Calculated properties

Formula & Space group & Case & Method & Closest gadolinium–oxygen distance, charge state +4 [Å] & off-center distance of the Gd dopant, charge state +4 [Å] & Closest gadolinium–oxygen distance, charge state +2 [Å] & off-center distance of the Gd dopant, charge state +2 [Å] & Closest gadolinium–oxygen distance, charge state -2 [Å] & off-center distance of the Gd dopant, charge state -2 [Å] \\
\hline
ferroelectric LiNbO₃ & R3c, #161 & Gd-for-Nb substitution (Gd(Nb)) & HSE & 2.19 & 0.36 & 2.13 & 0.07 & 2.17 & 0.01 \\